Simulation summary

KCu2NbSe4 (Ama2), (0 1 0) facet by r2SCAN+rVV10 => ionisation energy 4.57 eV
ZrNF (P21/c), (1 0 0) facet by r2SCAN => ionisation energy 5.64 eV
VO2(M1), (0 1 1) facet by r2SCAN+U+rVV10 => ionisation energy 6.49 eV
Au4Sb2O5 (Pnna), (1 0 1) facet by r2SCAN => ionisation energy 5.22 eV